DFT results

- BCo6Ta2 (Fm-3m), ferromagnetic order: DFT-PBEsol ΔEf -0.36 eV/atom
- Ca3HfO8Sr3 (C2/m), uniaxial strain ε = -2% along [001]: DFT-HSE06 maximum first-shell bond length around hafnium 2.116 angstrom, average strain perpendicular to the loading direction 0.459 %
- BaV2HfO6 (P4/mmm): DFT-r2SCAN D_calc 7.453 g/cc, average distance from each atom to its closest neighbor 2.057 angstrom, cell parameter a 3.893 angstrom, lattice constant c 7.550 angstrom, mean distance d_avg of the 12 nearest atoms from the Hf site 2.562 angstrom
- AlGePt5 (P4/mmm): DFT-PBEsol C33 307.5 GPa, C44 102.4 GPa, VRH Poisson's ratio 0.327, speed of sound (longitudinal, polycrystalline) 4.562 km s⁻¹, shear sound speed (polycrystalline) 2.312 km s⁻¹, Debye temperature (elastic) 310.4 K
- Co3O6Rb (C2/m), (010) biaxial strain, ε = +1%: DFT-PBEsol cell volume per atom 13.5 Å³ per atom
- MgPbS4Sn2 (P2/m): DFT-PBEsol ΔEf -0.67 eV/atom
- PdY8 (P-62m), -2.4% equibiaxial strain in (0001), other strain components zero: TASK D(E) averaged from about 0.2 eV below to about 0.2 eV above EF 1.030 states/eV per atom
- Al5Co2Ni (R-3m), at p = 3 GPa: MEAM (force field) cell volume per atom 13.9 Å³ per atom
- MgPbSSe (P-6m2), (0001) biaxial strain, ε = +1.6%: PET-MAD-S 1.6+D3(BJ) (machine-learned potential) elastic strain energy 4.047 meV atom⁻¹, average in-plane stress (tensile positive) 1.716 GPa
- AgAu2Sn (P4/mmm): MACE-MPA-0 (machine-learned potential) lowest ω_opt(Γ) (< 0 if imaginary) 50.39 1/cm
- Cu2MnSc8 (C2/m): DFT-PBEsol D_calc 4.231 g/cc, average distance from each atom to its closest neighbor 2.583 angstrom, cell parameter a 15.49 angstrom, unit-cell parameter b 4.714 angstrom, lattice constant c 6.156 angstrom, conventional unit cell angle β 108.9 degrees
- PbSe (R3m): DFT-PBEsol C44 8.89 GPa
- Co3MoNi3Ta (Amm2): DFT-PBEsol cell volume per atom 11.5 Å³ per atom
- Al3Ti4V (I4/mmm): DFT-PBEsol ΔEf -0.32 eV/atom
- CoGa2MgRh4 (P4/mmm): MACE-MPA-0 (machine-learned potential) cell volume per atom 14.0 Å³ per atom
- LuOSi (R-3m): DFT-HSE06 incompressibility 117 GPa
- Nb2O7Sr2 (Cmc21), uniaxial strain ε = -3% along [100]: r2SCAN0 calculated energy gap 5.48 eV; vs experimental value: unstrained Nb2O7Sr2 ((110) layered perovskite, Cmc21): band gap 4.1 eV
- CeFS (P4/nmm), (001) biaxial strain, ε = +1.5%: DFT-r2SCAN electron spin polarization in an energy window around EF 98.60 %, maximum local spin moment 0.953 μ_B
- C2CrMo2 (R-3m), in the unit cell of VMo2C2: r2SCAN+rVV10 net magnetization 0.37 Bohr magnetons per atom
- Ga2SeTe2 (R-3m): r2SCAN+rVV10 (remark: doubtful: it relaxed to a cell whose proportions differ from the given one's by over 8%) ΔEf -0.27 eV/atom
- Cd3SSe2 (P3m1), uniaxial strain ε = +3.6% along [0001]: PBE0@PBE calculated energy gap 2.01 eV
- Ta4FeP (P4/mcc), +1.2% biaxial strain in the (001) plane: vdW-DF-cx calculated energy gap 0.00 eV
- O3PbZr (R-3): evGW0@r2SCAN calculated direct band gap 4.861 eV
- SeSn2Te (Cm): rev-vdW-DF2 modulus of rigidity (Hill average) 16.81 GPa, Hill-averaged Young's modulus 42.12 GPa, VRH Poisson's ratio 0.252, speed of sound (longitudinal, polycrystalline) 2.870 km s⁻¹, shear sound speed (polycrystalline) 1.652 km s⁻¹